| Formula | Space group | Method | Plasma frequency [eV] | Fermi-surface rms average of vF [×10⁵ m/s] | Figure of merit ρ0λ [×10⁻¹⁶ Ω m²] | Lowest Drude plasma frequency [eV] | Maximum plasma energy ħω_p [eV] | Best-axis ρλ [×10⁻¹⁶ Ω m²] |
|---|---|---|---|---|---|---|---|---|
| Ba₈Si | I4/mmm | r²SCAN | 1.69 | 2.45 | 44.5 | 1.60 | 1.86 | 37.8 |
| Y3MgGa | Cmcm | r²SCAN | 1.46 | 1.95 | 49.3 | 1.22 | 1.84 | 34.2 |
| SrIrInSn | R3m | r²SCAN | 4.82 | 7.10 | 15.3 | 4.04 | 5.16 | 13.7 |
| Sc₂Co₂Ni₁₅ | R-3m | r²SCAN | 3.33 | 2.33 | 14.4 | 3.29 | 3.41 | 13.5 |